Simulation summary

We ran r2SCAN on the (010) facet of ZrO2 [P21/c] (baddeleyite structure, axes a < b < c, β = 99°, 15.7 Å slab, relaxed in the 1×1 cell, cut between atomic planes 0.08 Å apart, with O outermost on both sides, for the Zr atom 1.05 Å below the outermost atom) (remark: may depend on the slab's thickness; the slab may have begun to change phase, so it may depend on the thickness) and found that its shortest Zr-O interatomic distance, lower of 2 distinct values is 1.983 Å and its minimum Zr–O separation (largest of its 2 different values) is 1.993 Å.